Calculated properties

Within RPBE//rev-vdW-DF2, the reaction cyclo[CH(CH3)CH2CH2CH2CH2]* → cyclo[C(CH3)CH2CH2CH2CH2]* + H* on Si-terminated ZrSi2(021) (axes c < a < b) (remark: the reactant is unbound in this method, so this means little) is found to have an activation barrier relative to the adsorbed reactant of 1.32 eV.
An O atom (neighbours Ga at 1.82 Å (which has 3 O), Zn at 1.97 Å (5 O), Zn at 2.04 Å (4 O); 2.98 Å from the defect) at an O vacancy holding one H (charge 0; as H on metal; the missing O was bonded to 1 Ga and 2 Zn; nearest metals Zn at 1.2 Å, Ga at 1.7 Å, Zn at 2.5 Å, Zn at 3.3 Å and Ga at 3.4 Å) in non-crystalline Ga-Zn oxide of metal composition Ga:Zn = 1:2 was studied in HSE06 on r2SCAN geometries (remark: a learned potential made the glass; it may ionize in a larger cell; this form is never the stable one in HSE06), where its s-orbital spin population in the atom's PAW sphere equals 0.006 electrons and its p-projected spin density integrated over the atomic PAW sphere equals 0.057 electrons.
The hydrogen–indium complex (H<sub>i</sub>–In<sub>Hf</sub>) in monoclinic HfO<sub>2</sub> [P2<sub>1</sub>/c, #14] (charge +1, spin 1/2, about C1 symmetry, nucleus: Hf with 7 O at 2.07 to 2.20 Å, 2.07 Å from the atom with the most spin) was studied in PBEsol on HSE06 geometries, where its Voronoi atomic spin population ρ equals -0.012 electrons.
Within rev-vdW-DF2, CH<sub>2</sub>CHCH<sub>2</sub> adsorbed on the Si-terminated NiSi<sub>2</sub>(111) surface precovered with 2.6 Si atoms/nm² (1.15 nm² surface supercell) is found to have a net Bader charge of the adsorbate of -1.66 e, a ΔΦ (after minus before adsorption) of -0.52 eV and a wavenumber of the stiffest harmonic adsorbate mode of 2977 1/cm.
Within harmonic transition-state theory on optB88-vdW//rev-vdW-DF2, Zn(C<sub>2</sub>H<sub>5</sub>)<sub>2</sub>* dissociation into Zn(C<sub>2</sub>H<sub>5</sub>)* and C<sub>2</sub>H<sub>5</sub>* on Co(0001) (remark: the same calculation in rev-vdW-DF2 missed its lab check on barriers; it probably has a faster way to split; no saddle, as the path falls straight to the products; a reactant or product has no intact minimum) is found to have a log10(k<sub>rev</sub>/s⁻¹) at 300 °C, per site at unit coverages of 2.6.
Within PBE0-D3(BJ) on r2SCAN+rVV10 geometries, the reaction Ga-O + NH3 → Ga-NH2 + H-O of one molecule with one Ga-O bond in a-InGaZnO<sub>4</sub> (at one 1.91 Å bond chosen for a low-energy saddle point, where the Ga under attack has 5 O neighbours and the leaving O has 2 Ga and 1 In, its other bonds lying at 104° and 105° to this one) (remark: barely checked against measurements; a learned potential made the glass; other bonds change too; probably about 0.2 eV too low, to judge by coupled cluster on molecules; the search is unsure in glasses with a metal) is found to have an energy of the transition state with respect to the separated reactants (free molecule and glass) of 0.26 eV.
V_O near the interface of orthorhombic Hf<sub>0.5</sub>Zr<sub>0.5</sub>O<sub>2</sub> with its (100) face on amorphous Al<sub>2</sub>O<sub>3</sub> (2.8 Å into orthorhombic Hf<sub>0.5</sub>Zr<sub>0.5</sub>O<sub>2</sub> from interface 2, site bonded to 2 Hf + 2 Zr) was studied in r2SCAN meta-GGA (remark: one site in one model; the same calculation in HSE06 missed its lab check), where its defect charge transition energy (+2/+1) above the valence band edge of orthorhombic Hf<sub>0.5</sub>Zr<sub>0.5</sub>O<sub>2</sub> equals 3.01 eV, its defect charge transition energy (+1/0) above the valence band edge of orthorhombic Hf<sub>0.5</sub>Zr<sub>0.5</sub>O<sub>2</sub> equals 3.17 eV and its defect charge transition energy (0/-1) above the valence band edge of orthorhombic Hf<sub>0.5</sub>Zr<sub>0.5</sub>O<sub>2</sub> equals 4.31 eV.
the reaction Rh(CH2CHCHCH2)(Cp)* → Rh(CH2CHCCH2)(Cp)* + H* on Rh(211) precovered with 1.7 (Cp) per nm² (1.78 nm² cell) was studied in harmonic transition-state theory on r2SCAN+rVV10//rev-vdW-DF2 (remark: the same calculation in rev-vdW-DF2 missed its lab check on clean surfaces' barriers; the layer rearranges into a higher form than its reference, and a lower one may exist; the search may have missed a lower arrangement of the layer; the slab's lower magnetic state isn't used; may be too fast, as any rise to the separated fragments isn't counted), where its log10 of the forward rate coefficient in s⁻¹ at 200 °C equals 7.4, its log10 of the forward rate coefficient in s⁻¹ at 300 °C equals 8.2, its log10 of the forward rate coefficient in s⁻¹ at 400 °C equals 8.9 and its log10(s<sub>r</sub>) at 300 °C, with s<sub>r</sub> the reactive sticking coefficient without blocking by the layer equals 0.0.
Within HSE06 hybrid DFT, titanium on the gallium site in zinc blende GaSb [F-43m, #216] (most stable configuration of each charge state) (remark: not checked against measurements) is found to have an ε(0/-1) − E<sub>VBM</sub> at ΔV/V = -1.5% (hydrostatic) of 0.501 eV, an ε(0/-1) − E<sub>VBM</sub> at ΔV/V = +1.5% (hydrostatic) of 0.485 eV, a charge transition level ε(0/-1) relative to the VBM at -2% biaxial strain in the (001) plane, most favorable defect orientation of 0.463 eV, a charge transition level ε(0/-1) relative to the VBM at +2% biaxial strain in the (001) plane, most favorable defect orientation of 0.365 eV, a (0/-1) charge transition level above the VBM at -1% strain under uniaxial stress along [110], most favorable defect orientation of 0.446 eV and a (0/-1) charge transition level above the VBM at +1% strain under uniaxial stress along [110], most favorable defect orientation of 0.462 eV.
Within LAK on r2SCAN geometries, a Ga atom (bonded to 5 O; to 4 O without the defect; 3.84 Å from the defect) at interstitial H (charge -1; as a hydroxyl; nearest metals Ga at 2.4 Å, In at 2.8 Å, Ga at 2.9 Å, Ga at 3.1 Å and Ga at 3.4 Å) in amorphous In-Ga oxide (In:Ga = 1:2) (remark: such values missed their lab check; a learned potential made the glass; metals trap two of the electrons, and in HSE06 such forms are almost never as stable as charge +1) is found to have a ⁷¹Ga NMR quadrupolar coupling parameter C_Q of -27.7 MHz.
The silicon–gallium complex (Si<sub>Ge</sub>–Ga<sub>Ge</sub>) in diamond-cubic Ge [Fd-3m, #227] (at the measured lattice, charge -1, atom: Ge with 1 Ga at 2.43 Å and 3 Ge at 2.44 to 2.45 Å, 2.4 Å from the defect) was studied in r2SCAN meta-GGA, where its ground-state Bader charge of Ge equals -0.09 e and its shift in the QTAIM atomic charge of Ge from its value in the defect-free crystal equals -0.09 e.
Within collision-limit rate theory on ωB97M-V//ωB97X-D3(BJ), the gas-phase ligand exchange Hf(N(CH3)2)4 + Al(CH3)3 → Hf(N(CH3)2)3(CH3) + Al(N(CH3)2)(CH3)2 (remark: not checked against measurements; no saddle was found, and the real rate may be far lower; one step's saddle wasn't found in DFT; the pair may be trapped as a complex) is found to have a common logarithm of an upper bound on the second-order rate coefficient in cm³ molecule⁻¹ s⁻¹ at 100 °C in the infinite-pressure limit of -10.3, a common logarithm of an upper bound on the second-order rate coefficient in cm³ molecule⁻¹ s⁻¹ at 200 °C in the infinite-pressure limit of -10.1, a common logarithm of an upper bound on the second-order rate coefficient in cm³ molecule⁻¹ s⁻¹ at 300 °C in the infinite-pressure limit of -9.9 and a common logarithm of an upper bound on the second-order rate coefficient in cm³ molecule⁻¹ s⁻¹ at 400 °C in the infinite-pressure limit of -9.8.